DFT results

## HCl attack on a Si(OH)2F-OSiH3 cluster representing SiO2 with Si–O bond rupture in aqueous medium, 3 further explicit waters, etchant at 1 mol/L, its parts already together, a second alternative to the lowest path found, associative path
r²SCAN-D4/SMD//B3LYP-D4 results
remark: this method missed its lab check
Gibbs energy barrier at 25 °C (largest rise from the reactants or any minimum reached first): 92.0 kJ/mol

## aqueous cleavage of the B-O bond of B(OH)2-OSi(OH)3 (a cluster model of borosilicate glass) by HF with acetic acid, 3 additional explicit water molecules, 1 M preassociated etchant, associative pathway
ωB97M-V/C-PCM//B3LYP-D4 results
remark: this method missed its lab check
Gibbs energy barrier at 25 °C (largest rise from the reactants or any minimum reached first): 45.4 kJ/mol
log10 of the Eyring rate per bond in s⁻¹ (25 °C, 1 mol/L of preassociated etchant): 4.8

## the aqueous cleavage of the Si-O bond of SiF3-OSi(NH2)3 (a cluster model of silicon oxynitride) by HF, 3 further explicit waters, etchant at 1 mol/L, an alternative to the lowest path found, associative path
r²SCAN-D4/SMD//B3LYP-D4 results
remark: this method missed its lab check
Gibbs energy barrier at 25 °C (largest rise from the reactants or any minimum reached first): 36.8 kJ/mol

## attack of HCl(aq) that breaks the Si–N bond of Si(NH2)3-NH2 (a cluster representing silicon nitride), 3 additional explicit water molecules, 1 M preassociated etchant, direct pathway without adduct formation
LC-ωPBE-D3(BJ)/SMD//B3LYP-D4 results
remark: this method missed its lab check; a lower path may exist; ωB97M-V's Si-N barriers are far below those from measured etch rates
Gibbs energy barrier at 25 °C (largest rise from the reactants or any minimum reached first): 52.5 kJ/mol
log10 of the Eyring rate per bond in s⁻¹ (25 °C, 1 mol/L of preassociated etchant): 3.6

## Ge–H bond-breaking reaction of Ge(SiH3)3–H, a cluster model for SiGe, with HF2⁻(aq), adduct-free direct pathway, 1 M etchant, 3 added explicit waters
PBE0-D3(BJ)/SMD//B3LYP-D4 results
remark: this method missed its lab check; ωB97M-V's barriers for Ge and SiGe are far above those from measured etch rates
Gibbs energy barrier at 25 °C (largest rise from the reactants or any minimum reached first): 141.8 kJ/mol
log10 of the Eyring rate per bond in s⁻¹ (25 °C, 1 mol/L of etchant): -12.0

## NH2O⁻ attack on a Ge(SiH3)(OH)2-SiH3 cluster representing SiGe with Ge–Si bond rupture in aqueous medium, associative pathway, 3 additional explicit waters, etchant concentration 1 mol/L
ωB97M-V/SMD//B3LYP-D4 results
remark: this method missed its lab check; ωB97M-V's barriers for Ge and SiGe are far above those from measured etch rates
Gibbs energy barrier at 25 °C (largest rise from the reactants or any minimum reached first): 75.6 kJ/mol
log10 of the Eyring rate per bond in s⁻¹ (25 °C, 1 mol/L of etchant): -0.4
log10 of the second-order Eyring rate constant per bond in L mol⁻¹ s⁻¹ (25 °C, dilute limit): 0.2

## the aqueous cleavage of the Al-N bond of Al(OH)2(H2O)-NHAl(OH)2(H2O) (a cluster model of AlN) by HF2⁻, 3 further explicit waters, etchant at 1 mol/L, a path on which the metal first binds the new group
ωB97M-V/C-PCM//B3LYP-D4 results
remark: this method missed its lab check; the metal has fewer neighbors than in many solids, so may react far more easily than its film; the metal may hold too few waters; ωB97M-V's barriers on metals are below measured ones; forms with a further bridge, which can be much lower, were left out
Gibbs energy barrier at 25 °C (largest rise from the reactants or any minimum reached first): 48.6 kJ/mol
log10 of the Eyring rate per bond in s⁻¹ (25 °C, 1 mol/L of etchant): 4.3

## the aqueous oxidation of the In-As bond of In(OH)2(H2O)-AsH2 (a cluster model of InAs) by H2O2 with H3O⁺, 3 further explicit waters, etchant at 1 mol/L, its parts already together, an alternative to the lowest path found, multistep oxidation
ωB97M-V/SMD//B3LYP-D4 results
remark: this method missed its lab check; the vibrations don't confirm a saddle; probably too high, as this functional overestimates saddles with a long O-O bond; the metal has fewer neighbors than in many solids, so may react far more easily than its film; the metal may hold too few waters; ωB97M-V's barriers on metals are below measured ones
Gibbs energy barrier at 25 °C (largest rise from the reactants or any minimum reached first): 128.0 kJ/mol

## the aqueous oxidation of the Ge-H bond of Ge(GeH3)F2-H (a cluster model of germanium) by peracetic acid, 3 further explicit waters, etchant at 1 mol/L, one-step oxidation
ωB97M-V/C-PCM//B3LYP-D4 results
remark: this method missed its lab check; B3LYP-D4 and ωB97M-V disagree, so the saddle may be misplaced; probably too high, as this functional overestimates saddles with a long O-O bond; ωB97M-V's barriers for Ge and SiGe are far above those from measured etch rates
Gibbs energy barrier at 25 °C (largest rise from the reactants or any minimum reached first): 142.9 kJ/mol
log10 of the Eyring rate per bond in s⁻¹ (25 °C, 1 mol/L of etchant): -12.2

## Si–Cl bond-breaking reaction between the F⁻ anion and SiH3-Cl with water as solvent, associative pathway, 3 additional explicit waters, etchant concentration 1 mol/L
LC-ωPBE-D3(BJ)/SMD//B3LYP-D4 results
remark: this method missed its lab check; rough, as its top isn't a saddle
Gibbs energy barrier at 25 °C (largest rise from the reactants or any minimum reached first): 31.2 kJ/mol
log10 of the Eyring rate per bond in s⁻¹ (25 °C, 1 mol/L of etchant): 7.3

## SiGe oxide etching by HF2⁻(aq) (cluster SiF3-OGe(OH)3, Si-O bond broken), associative pathway, 3 additional explicit waters, etchant concentration 1 mol/L
ωB97M-V/C-PCM//B3LYP-D4 results
remark: this method missed its lab check
Gibbs energy barrier at 25 °C (largest rise from the reactants or any minimum reached first): 26.8 kJ/mol
log10 of the Eyring rate per bond in s⁻¹ (25 °C, 1 mol/L of etchant): 8.1

## HCl attack on an Al(OH)F(H2O)-OAl(OH)2(H2O) cluster representing Al2O3 with Al–O bond rupture in aqueous medium, 3 more waters included explicitly, 1 mol dm⁻³ etchant with its components already associated, metal first takes up the new ligand
r²SCAN-D4/SMD//B3LYP-D4 results
remark: this method missed its lab check; the metal has fewer neighbors than in many solids, so may react far more easily than its film; the metal may hold too few waters; ωB97M-V's barriers on metals are below measured ones; forms with a further bridge, which can be much lower, were left out
Gibbs energy barrier at 25 °C (largest rise from the reactants or any minimum reached first): 71.4 kJ/mol
log10 of the Eyring rate per bond in s⁻¹ (25 °C, 1 mol/L of preassociated etchant): 0.3

## oxidative attack of H2O2 on the Ge–Si bond of the Ge(SiH3)(OH)2–SiH3 cluster model of SiGe in water, microsolvated by 2 additional H2O, c(etchant) = 1 mol/L, oxidation in multiple steps
r²SCAN-D4/SMD//B3LYP-D4 results
remark: this method missed its lab check; ωB97M-V's barriers for Ge and SiGe are far above those from measured etch rates
Gibbs energy barrier at 25 °C (largest rise from the reactants or any minimum reached first): 67.4 kJ/mol
log10 of the Eyring rate per bond in s⁻¹ (25 °C, 1 mol/L of etchant): 1.0

## the aqueous cleavage of the Si-O bond of Si(OH)F2-OSi(OH)3 (a cluster model of SiO2) by HF2⁻ with NH4⁺, 3 further explicit waters, etchant at 1 mol/L, its parts already together, associative path
PBE0-D3(BJ)/SMD//B3LYP-D4 results
remark: this method missed its lab check
Gibbs energy barrier at 25 °C (largest rise from the reactants or any minimum reached first): 40.6 kJ/mol
log10 of the Eyring rate per bond in s⁻¹ (25 °C, 1 mol/L of preassociated etchant): 5.7

## acid hydrolysis of the Si–N bond in the silicon nitride cluster model Si(NHSiH3)(NH2)2-NHSiH3 by H3O⁺ in aqueous solution, associative pathway, 3 additional explicit waters, etchant concentration 1 mol/L
LC-ωPBE-D3(BJ)/SMD//B3LYP-D4 results
remark: this method missed its lab check; probably overstates the barrier, as another protonated group would leave first; ωB97M-V's Si-N barriers are far below those from measured etch rates
Gibbs energy barrier at 25 °C (largest rise from the reactants or any minimum reached first): 67.3 kJ/mol
log10 of the Eyring rate per bond in s⁻¹ (25 °C, 1 mol/L of etchant): 1.0

## aqueous hydrolysis of the silicon–nitrogen bond by H2O in silicon nitride modeled as the Si(NH2)3-NHSiH3 cluster, 3 additional explicit water molecules, pure water, associative mechanism
ωB97M-V/SMD//B3LYP-D4 results
remark: this method missed its lab check; ωB97M-V's Si-N barriers are far below those from measured etch rates
Gibbs energy barrier at 25 °C (largest rise from the reactants or any minimum reached first): 77.1 kJ/mol
log10 of the Eyring rate per bond in s⁻¹ (25 °C, in pure water): -0.7

## rupture of the silicon–oxygen bond of the low-k organosilicate model compound Si(CH3)(OH)2-OSiH3 by H2SO4 in an aqueous medium, 3 additional explicit water molecules, 1 M preassociated etchant, associative pathway
PBE0-D3(BJ)/SMD//B3LYP-D4 results
remark: this method missed its lab check
Gibbs energy barrier at 25 °C (largest rise from the reactants or any minimum reached first): 81.4 kJ/mol
log10 of the Eyring rate per bond in s⁻¹ (25 °C, 1 mol/L of preassociated etchant): -1.5

## rupture of the silicon–oxygen bond of the low-k organosilicate model compound Si(CH3)2F-OSiH3 by H3PO4 in an aqueous medium, associative pathway, 3 additional explicit waters, etchant concentration 1 mol/L
ωB97M-V/SMD//B3LYP-D4 results
remark: this method missed its lab check
Gibbs energy barrier at 25 °C (largest rise from the reactants or any minimum reached first): 89.8 kJ/mol
log10 of the Eyring rate per bond in s⁻¹ (25 °C, 1 mol/L of etchant): -2.9
log10 of the second-order Eyring rate constant per bond in L mol⁻¹ s⁻¹ (25 °C, dilute limit): -2.9

## HF-mediated Si–O bond breaking with H3O⁺ participation in the oxidized-SiGe model compound SiF3-OGe(OH)3 in water, 3 additional explicit water molecules, 1 M preassociated etchant, associative pathway
r²SCAN-D4/SMD//B3LYP-D4 results
remark: this method missed its lab check
Gibbs energy barrier at 25 °C (largest rise from the reactants or any minimum reached first): 33.3 kJ/mol
log10 of the Eyring rate per bond in s⁻¹ (25 °C, 1 mol/L of preassociated etchant): 7.0

## OH⁻ attack on a Ga(OH)F(H2O)-OGa(OH)2(H2O) cluster representing Ga2O3 with Ga–O bond rupture in aqueous medium, 3 additional explicit water molecules, 1 M etchant, hydrolysis
r²SCAN-D4/SMD//B3LYP-D4 results
remark: this method missed its lab check; the metal has fewer neighbors than in many solids, so may react far more easily than its film; the metal may hold too few waters; ωB97M-V's barriers on metals are below measured ones; forms with a further bridge, which can be much lower, were left out
Gibbs energy barrier at 25 °C (largest rise from the reactants or any minimum reached first): 20.6 kJ/mol
log10 of the Eyring rate per bond in s⁻¹ (25 °C, 1 mol/L of etchant): 9.2

## the aqueous cleavage of the Si-Si bond of SiH(SiH3)2-SiH3 (a cluster model of silicon) by two HF, 3 further explicit waters, etchant at 1 mol/L, its parts already together, associative path
ωB97M-V/C-PCM//B3LYP-D4 results
remark: this method missed its lab check
Gibbs energy barrier at 25 °C (largest rise from the reactants or any minimum reached first): 147.7 kJ/mol
log10 of the Eyring rate per bond in s⁻¹ (25 °C, 1 mol/L of preassociated etchant): -13.1

## aqueous oxidation of the Si-Si bond of SiH3-SiH3 (a cluster model of silicon) by H2O2 with HCl, 3 additional explicit water molecules, 1 M preassociated etchant, single-step oxidation
PBE0-D3(BJ)/SMD//B3LYP-D4 results
remark: this method missed its lab check
Gibbs energy barrier at 25 °C (largest rise from the reactants or any minimum reached first): 124.0 kJ/mol
log10 of the Eyring rate per bond in s⁻¹ (25 °C, 1 mol/L of preassociated etchant): -8.9

## the aqueous cleavage of the Si-N bond of Si(NHSiH3)2(NH2)-NHSiH3 (a cluster model of silicon nitride) by acid hydrolysis with H3O⁺, 3 further explicit waters, etchant at 1 mol/L, associative path
r²SCAN-D4/SMD//B3LYP-D4 results
remark: this method missed its lab check; ωB97M-V's Si-N barriers are far below those from measured etch rates
Gibbs energy barrier at 25 °C (largest rise from the reactants or any minimum reached first): 34.6 kJ/mol
log10 of the Eyring rate per bond in s⁻¹ (25 °C, 1 mol/L of etchant): 6.7

## acidic B–N hydrolysis (cluster: B(OH)2-NHSiH3, model for: SiBN, etchant: aq. H3O⁺), associative pathway, 3 additional explicit waters, etchant concentration 1 mol/L
r²SCAN-D4/SMD//B3LYP-D4 results
remark: this method missed its lab check
Gibbs energy barrier at 25 °C (largest rise from the reactants or any minimum reached first): 51.2 kJ/mol
log10 of the Eyring rate per bond in s⁻¹ (25 °C, 1 mol/L of etchant): 3.8

## aqueous cleavage of the In-O bond of In(OH)2(H2O)-OZn(OH)(H2O)2 (a cluster model of an oxide of In, Ga, Zn or Sn, such as IGZO or ITO) by oxalic acid, +3 explicit H₂O, c(etchant) = 1 mol/L, metal first coordinates the entering group, alternative to the most favorable path found
ωB97M-V/SMD//B3LYP-D4 results
remark: this method missed its lab check; the metal has fewer neighbors than in many solids, so may react far more easily than its film; the metal may hold too few waters; ωB97M-V's barriers on metals are below measured ones; forms with a further bridge, which can be much lower, were left out
Gibbs energy barrier at 25 °C (largest rise from the reactants or any minimum reached first): 48.0 kJ/mol

## Al-O cleavage by aqueous acetic acid in an Al(OH)2(H2O)-OAl(OH)2(H2O) cluster representing Al2O3, 3 additional explicit water molecules, 1 M etchant, pathway in which the metal first binds the incoming group
ωB97M-V/SMD//B3LYP-D4 results
remark: this method missed its lab check; the metal has fewer neighbors than in many solids, so may react far more easily than its film; the metal may hold too few waters; ωB97M-V's barriers on metals are below measured ones; forms with a further bridge, which can be much lower, were left out
Gibbs energy barrier at 25 °C (largest rise from the reactants or any minimum reached first): 54.7 kJ/mol
log10 of the Eyring rate per bond in s⁻¹ (25 °C, 1 mol/L of etchant): 3.2

## SiON wet-etch step in which OH⁻ cleaves the Si-N bond of the model cluster Si(OSiH3)(NH2)2-NHSiH3 in water, 1 M etchant, 3 more waters treated explicitly, associative channel, distinct from the lowest-lying path found
ωB97M-V/SMD//B3LYP-D4 results
remark: this method missed its lab check; ωB97M-V's Si-N barriers are far below those from measured etch rates
Gibbs energy barrier at 25 °C (largest rise from the reactants or any minimum reached first): 58.0 kJ/mol

## aqueous Ge-H bond hydrolysis in GeH(GeH3)2-H (a Ge model cluster), extra explicit H2O: 6, medium: pure water, mechanism: direct with no adduct
LC-ωPBE-D3(BJ)/SMD//B3LYP-D4 results
remark: this method missed its lab check; ωB97M-V's barriers for Ge and SiGe are far above those from measured etch rates
Gibbs energy barrier at 25 °C (largest rise from the reactants or any minimum reached first): 190.4 kJ/mol
log10 of the Eyring rate per bond in s⁻¹ (25 °C, in pure water): -20.6

## aqueous cleavage of the Si-H bond of Si(SiH3)3-H (a cluster model of silicon) by water (helped by F⁻), associative pathway, 3 additional explicit waters, etchant concentration 1 mol/L
ωB97M-V/C-PCM//B3LYP-D4 results
remark: this method missed its lab check
Gibbs energy barrier at 25 °C (largest rise from the reactants or any minimum reached first): 126.3 kJ/mol
log10 of the Eyring rate per bond in s⁻¹ (25 °C, 1 mol/L of etchant): -9.3

## the aqueous cleavage of the Si-Cl bond of Si(OSiH3)(OH)2-Cl (a cluster model of SiO2 with leftover Cl) by OH⁻, 3 further explicit waters, etchant at 1 mol/L, direct path with no adduct
r²SCAN-D4/SMD//B3LYP-D4 results
remark: this method missed its lab check
Gibbs energy barrier at 25 °C (largest rise from the reactants or any minimum reached first): 49.5 kJ/mol
log10 of the Eyring rate per bond in s⁻¹ (25 °C, 1 mol/L of etchant): 4.1

## B-O bond-breaking reaction in wet etching of borosilicate glass (modeled as a B(OH)2-OSi(OH)3 cluster) by aqueous HF2⁻, associative pathway, 3 additional explicit waters, etchant concentration 1 mol/L
r²SCAN-D4/SMD//B3LYP-D4 results
remark: this method missed its lab check; a lower path may exist
Gibbs energy barrier at 25 °C (largest rise from the reactants or any minimum reached first): 34.2 kJ/mol
log10 of the Eyring rate per bond in s⁻¹ (25 °C, 1 mol/L of etchant): 6.8

## cleavage of the Si–O bond in Si(OSiH3)2(CH3)-OSiH3, a molecular model of low-k organosilicate glass, by the H2PO4⁻ ion in water, associative pathway, 3 additional explicit waters, etchant concentration 1 mol/L
ωB97M-V/SMD//B3LYP-D4 results
remark: this method missed its lab check
Gibbs energy barrier at 25 °C (largest rise from the reactants or any minimum reached first): 76.2 kJ/mol
log10 of the Eyring rate per bond in s⁻¹ (25 °C, 1 mol/L of etchant): -0.5
log10 of the second-order Eyring rate constant per bond in L mol⁻¹ s⁻¹ (25 °C, dilute limit): -0.5